DFT results

| formula | space group | case | method | remark | result |
|---|---|---|---|---|---|
| AsGa | - | Os substituting for Ga, ground-state configuration in each charge state | DD-r²SCAN | the spin is unsure | relaxation volume in charge state -1 with the Fermi level at the valence band maximum -0.9 Å3; relaxation volume of the defect with charge -1, electron chemical potential at the CBM -19.1 Å3; strain derivative of the defect formation energy, dE_f/dε, for biaxial tension in the (001) plane, q = -1, E_F at the VBM 5 meV/%; minimum ∂E_form/∂ε over orientations, uniaxial tension along [110] with lateral relaxation, charge state -1, Fermi level at E_v -18 meV/%; strain coefficient of the formation energy (tension positive) for uniaxial loading along [110] with free lateral relaxation, most positive over orientations, charge -1, Fermi level at E_V 22 meV/% |
| corundum (Al2O3) | - | interstitial Co, in the energetically most favorable arrangement on its migration route | HSE06 hybrid DFT | not checked against measurements | relaxation volume in charge state +3 with the Fermi level at the valence band maximum 12.6 Å3; relaxation volume of the defect with charge +3, electron chemical potential at the CBM 37.2 Å3 |
| polar orthorhombic HfO2 | Pca21 | La–La complex (La(Hf)–La(Hf)), ground-state configuration in each charge state | DD-r²SCAN | the pair may not be bound; not checked against measurements | relaxation volume in charge state -2 with the Fermi level at the valence band maximum 29.8 Å3; relaxation volume of the defect with charge -2, electron chemical potential at the CBM 26.2 Å3; strain derivative of the defect formation energy, dE_f/dε, for biaxial tension in the (001) plane, q = -2, E_F at the VBM -560 meV/%; ∂E_form/∂ε for [100] uniaxial loading with free lateral relaxation, tensile strain positive, charge -2, Fermi energy at the VBM -130 meV/% |
| GaN | - | Li–H complex (Li(Ga)–H(i)), ground-state configuration in each charge state | DD-r²SCAN | not checked against measurements | relaxation volume ΔV_rel of the 0 charge state 4.9 Å3; rate of change of formation energy with (001) in-plane biaxial tensile strain at charge 0 -89 meV/%; minimum ∂E_form/∂ε over orientations, uniaxial tension along [100] with lateral relaxation, charge state 0 -52 meV/%; rate of change of the formation energy with uniaxial-stress tensile strain along [100], q = 0, highest value over orientations -19 meV/% |
| 4H-SiC | P63mc | Ga on Si's site next to interstitial H, in its lowest form at each charge | HSE06 hybrid DFT | not checked against measurements | relaxation volume ΔV_rel of the 0 charge state 7.4 Å3; rate of change of formation energy with (001) in-plane biaxial tensile strain at charge 0 -182 meV/%; minimum ∂E_form/∂ε over orientations, uniaxial tension along [100] with lateral relaxation, charge state 0 -108 meV/%; rate of change of the formation energy with uniaxial-stress tensile strain along [100], q = 0, highest value over orientations -44 meV/% |
| m-O2Zr | - | Ge–Y complex (Ge(Zr)–Y(Zr)), ground-state configuration in each charge state | r2SCAN meta-GGA | the pair may not be bound; not checked against measurements | relaxation volume in charge state -3 with the Fermi level at the valence band maximum 19.1 Å3; relaxation volume of the defect with charge -3, electron chemical potential at the CBM 18.7 Å3; strain derivative of the defect formation energy, dE_f/dε, for biaxial tension in the (001) plane, q = -3, E_F at the VBM -316 meV/%; ∂E_form/∂ε for [100] uniaxial loading with free lateral relaxation, tensile strain positive, charge -3, Fermi energy at the VBM -209 meV/% |
| OZn | - | interstitial Ni, in the energetically most favorable arrangement on its migration route | DFT (PBEsol) | a rival form or path lies close; not checked against measurements | relaxation volume in charge state +2 with the Fermi level at the valence band maximum 12.1 Å3; relaxation volume of the defect with charge +2, electron chemical potential at the CBM 15.3 Å3 |
| GaP | - | Cd–vacancy complex (Cd(Ga)–V(Ga)), ground-state configuration in each charge state | HSE06 hybrid DFT | the pair may not be bound; an unsure charge correction; not checked against measurements | relaxation volume in charge state -4 with the Fermi level at the valence band maximum -1.8 Å3; relaxation volume of the defect with charge -4, electron chemical potential at the CBM 11.1 Å3 |
| beta-Ga2O3 | - | Al–Mg complex (Al(Ga)–Mg(Ga)), ground-state configuration in each charge state | HSEsol | not checked against measurements | relaxation volume in charge state +1 with the Fermi level at the valence band maximum 1.7 Å3; relaxation volume of the defect with charge +1, electron chemical potential at the CBM 8.8 Å3 |
| NTa | P-6m2 | interstitial Cl, lowest-energy site, Cl kicks out N and occupies its site, Cl coordinated by 6 Ta and 4 N, host N displaced off-lattice | r2SCAN meta-GGA | rough, from a coarse k-mesh | relaxation volume ΔV_rel 20.0 Å3 |